First-principles data

r²SCAN run on VIr7 (Fm-3m) finished: DOS within ~0.2 eV of E_F = 0.724 states/eV per atom
LDA run on TaNi6Tl (P4/mmm) finished: DOS within ~0.2 eV of E_F = 0.176 states/eV per atom
WC run on BaSrCu2Ga2 (#164), on the lattice of BaSrPd2Ga2 finished: DOS within ~0.2 eV of E_F = 0.944 states/eV per atom
OFR2 run on ZrZn2Sb (#119) finished: DOS within ~0.2 eV of E_F = 0.376 states/eV per atom, ⟨v_F⟩ = 5.076 10⁵ m/s
GGA-PBEsol run on Ir2Si (#189) finished: DOS within ~0.2 eV of E_F = 0.855 states/eV per atom
GGA-PBEsol run on Ti2C (dititanium carbide) (#164) finished: DOS within ~0.2 eV of E_F = 0.753 states/eV per atom, polarization-averaged intraband plasma energy = 3.367 eV, unscreened plasma energy in the basal plane = 3.729 eV, ħω_p,c = 2.492 eV, direction-averaged resistivity scaling figure of merit (ρ_0λ) = 14.32 10⁻¹⁶ Ω m², basal-plane ρλ = 11.67 10⁻¹⁶ Ω m²
LDA run on ScAgCd2 (#225), on the lattice of ScAgZn2 finished: DOS within ~0.2 eV of E_F = 0.334 states/eV per atom, ⟨v_F⟩ = 6.229 10⁵ m/s
HISS run on Ru2C (#58), on the lattice of Co2C finished: DOS within ~0.2 eV of E_F = 0.544 states/eV per atom
HISS+SOC run on HfReS2Te2 (#156) finished: DOS within ~0.2 eV of E_F = 0.281 states/eV per atom
r2SCAN+D3(BJ)+SOC run on SrMgAgSn2 (#119), +3% uniaxial strain along [001], other dimensions held finished: DOS within ~0.2 eV of E_F = 0.213 states/eV per atom, ΔE vs. the undeformed cell = 7.408 meV atom⁻¹, σ (uniaxial, tension positive) = 2.926 GPa
WC run on SrMg2Si2 (#139), on the lattice of BaMg2Si2 finished: DOS within ~0.2 eV of E_F = 0.276 states/eV per atom
mBEEF run on LuRu3B (Pm-3m) finished: DOS within ~0.2 eV of E_F = 1.175 states/eV per atom